Simulation summary

| formula | system | method | density of states within about 0.2 eV of the Fermi level [states/eV per atom] |
|---|---|---|---|
| PdSn | (110) slab, thickness of about 10 Å, with substitution of the outermost Sn by Pb | HSE06 | 0.270 |